Computed values

At the LDA level, a neutral Si interstitial in Zr2IrPt3Si4 [P-4m2] (40-atom cell, from the pure elements) (remark: doubtful: it includes the strain energy of another functional's geometry) shows a defect formation energy of 2.65 eV.

At the SCAN level, neutral interstitial Si in SnSi6 [C2/m] (42-atom simulation cell, Sn-rich chemical potentials) (remark: doubtful: it includes the strain energy of another functional's geometry) shows a defect formation energy of 3.59 eV.

According to r2SCAN+SOC, a neutral In-site vacancy in Ba9In4 [P-1] (26-atom simulation cell, In-rich chemical potentials) (remark: doubtful: it includes the strain energy of another functional's geometry) has a defect formation energy of 1.40 eV.

According to rVV10, a neutral Se vacancy (site 3 of 7) in TiPt3SSe7 [Cm] (24-atom cell, from the pure elements) (remark: doubtful: it relaxed to a cell whose proportions differ from the given one's by over 8%) has a defect formation energy of 1.68 eV.

At the PBEsol level, a neutral Sc-site vacancy (site 2 of 2) in YSc4AlN6 [C2/m] (36-atom simulation cell, with respect to the elemental phases) (remark: doubtful) shows a defect formation energy of 9.29 eV.

At the MACE-MPA-0 (machine-learned potential) level, a neutral Al-site vacancy (8-fold site) in CaFe2Al3 [Cmcm] (24-atom simulation cell, with respect to the elemental phases) shows a defect formation energy of 2.01 eV.

According to optB88-vdW, neutral interstitial O in LaPd2O4 [I4_1/a] (28-atom simulation cell, with respect to the elemental phases) (remark: doubtful: it includes the strain energy of another functional's geometry) has a defect formation energy of 1.55 eV.

According to r2SCAN+SOC, a neutral Ta-on-W antisite in TaWS4 [Pmmn] (24-atom simulation cell, with respect to the elemental phases) (remark: doubtful: it includes the strain energy of another functional's geometry) has a defect formation energy of -0.84 eV.

At the PBEsol level, a neutral Ge-site vacancy (9-fold site) in Ca3Pt2Ge3 [P2_1/m] (32-atom simulation cell, with respect to the elemental phases) shows a defect formation energy of 1.95 eV.

According to MS-B86bl, a neutral Ta-site vacancy in Ba2FeTaO6 [Fm-3m] (40-atom simulation cell, with respect to the elemental phases) (remark: not the ground state; doubtful: it includes the strain energy of another functional's geometry) has a defect formation energy of 10.52 eV.

According to PET-OMat-S (machine-learned potential), a neutral S-on-Mo antisite in WTiMo2S8 [Imm2] (24-atom simulation cell, with respect to the elemental phases) (remark: doubtful: it includes the strain energy of another functional's geometry) has a defect formation energy of 5.93 eV.

According to PBEsol, a neutral Ni-on-S antisite in FeNi2S4 [I4_1/amd] (28-atom simulation cell, with respect to the elemental phases) has a defect formation energy of 3.27 eV.